Simulation summary

## bare Si(111) reconstructed 2×2 with adatoms and rest atoms, surface Si atom (bonded to 3 Si, and to Zr of the adsorbate; 0.3 Å above the adsorbate-free surface's top heavy atom) beside reacted ZrCl4 (split into Cl3Zr (on Si) and Cl (on Si)), areal coverage of 0.65 per square nanometer
r2SCAN on r2SCAN+rVV10 geometries results
remark: the real surface's full reconstruction is left out; other products may be lower
Bader atomic charge q(Si) in the electronic ground state: -0.04 e
Bader charge on Si in the core-hole state, including the charge of the hole: -0.75 e